Simulation summary

crystal & space group & system & theory & remark & result \\
\hline
the reaction SiBr* → Br* + Si* on Si-terminated hexagonal MoSi2(10-11) & - & - & harmonic transition-state theory on RPBE//rev-vdW-DF2 & the surface itself rearranges & log10(k_rev/s⁻¹) at 300 °C, per site at unit coverages 6.8 \\
monoclinic hafnium oxide & P21/c & N interstitial, charge -1, on the O site with 3 Hf at 2.04 to 2.14 Å, atom: N with 1 O at 1.51 Å and 3 Hf at 2.09 to 2.15 Å, part of the defect & r²SCAN ΔSCF & such values missed their lab check & N 1s binding energy minus that of nitrogen substituting for oxygen in charge state -1 2.05 eV; initial-state term of ΔE_B(N 1s) (reference: N on the O site, defect charge -1) 1.69 eV; N 1s XPS shift due to final-state effects (referenced to nitrogen substituting for oxygen in the -1 charge state) 0.36 eV \\